DFT results

According to RPBE//rev-vdW-DF2, the reaction CH3C* → CH3* + C* on Ru(0001) (remark: a stray imaginary mode, so a lower structure may lie near) has an activation energy (Ea) relative to the adsorbed reactant state of 1.55 eV.

According to r2SCAN+rVV10, the reaction Hf* + 4 F* + 3 SiCl4(g) → Hf vacancy + HfFCl3(g) + 3 SiFCl3(g) at a top Hf atom (originally bonded to 6 F) on amorphous HfOF2 (cell area 1.39 nm²) (remark: this method missed its lab check on which materials etch; one site of one small amorphous model) has an overall reaction energy, normalised to the number of atoms removed of 1.88 eV.

At the r2SCAN+rVV10 level, a surface Co atom (bonded to 7 Si; 0.7 Å below the surface's top heavy atom; one of 9 alike) of clean Si-Co-Si trilayer-terminated CoSi2(111) shows a shortest Co–Si bond length of 2.26 Å and a maximum Co–Si bond length of 2.31 Å.

At the r2SCAN+rVV10 level, one Au atom on a freestanding ML h-BN membrane with a single N-site vacancy (V_N) (transition state for permeation through the layer) shows a distortion energy of the sheet of 5.10 eV.

At the transition-state theory on r2SCAN+rVV10 level, the reaction Hf(NEtMe)4 → Hf(NEtMe)3* + NEtMe* (Hf(NEtMe)4 = tetrakis(ethylmethylamido)hafnium) on adsorbate-free amorphous Al2O3 (at a gas pressure of 10 Pa, in a 1.11 nm² simulation cell) (remark: this method missed its lab check on sticking probabilities; an unconfirmed saddle; crowded by its periodic images; one patch of a glass that a learned potential made; with estimated vibrations) shows a log10(k_−1/s⁻¹) for the reverse step at 250 °C of 12.2.

According to harmonic transition-state theory on RPBE//rev-vdW-DF2, the reaction Me-amd* → CH3CNCH3* + CH3N* on Al-terminated θ-CuAl2(001) (Me-amd: N,N'-dimethylacetamidinate) has a log10(kf/s⁻¹) at 200 °C of 5.7, a log10(kf/s⁻¹) at 300 °C of 6.9, a log10(kf/s⁻¹) at 400 °C of 7.8 and a log10 of the reverse rate coefficient in s⁻¹ per surface site at 300 °C, for unit coverages of the reacting species of 2.3.

At the r2SCAN on r2SCAN+rVV10 geometries level, the reaction Si-CH3 + HF → Si-F + CH4 of one molecule with one Si-CH3 bond in porous organosilicate glass (SiCOH) with two methyl groups to three Si (modelled as Si27C18O45H54) (at one 1.84 Å bond picked for a low transition state, with the attacked Si bonded to O at 1.62, O at 1.62, O at 1.63 and C at 1.84 Å, and the leaving C to H at 1.09, H at 1.09, H at 1.10 and Si at 1.84 Å at angles of 110°, 111° and 111° to the bond) (remark: barely checked against measurements; the glass is a bond-switching model; probably about 0.2 eV too low, to judge by coupled cluster on molecules) shows an energy of the activated complex relative to the free gas and the bare glass of 1.37 eV and an activation energy relative to the molecule's lowest-energy state next to the bond of 1.76 eV.

According to r2SCAN, an O atom (bonded to 1 In and 2 Ga; 2.75 Å from the defect) at an O vacancy holding one H (charge +1; as H on metal; the missing O was bonded to 2 In and 1 Ga; nearest metals Ga at 1.8 Å, In at 2.2 Å, In at 2.4 Å, Ga at 3.4 Å and Zn at 3.5 Å) in amorphous In-Ga-Zn oxide (In:Ga:Zn = 3:1:2) (remark: not checked against measurements; a learned potential made the glass; without the cell's charged background, about 0.2 eV higher per unit of positive charge; with the core hole its sign may differ) has an initial-state chemical shift of the O 1s binding energy from its mean in the defect-free film of 0.61 eV and an initial-state oxygen 1s core-electron binding energy minus that of the same atom without the defect of 0.17 eV.